{"formula": "CuRbFr2F6", "sg": "#225", "xc": "r²SCAN", "magnitude of ms(Cu) with SOC [Bohr magnetons]": 1.21}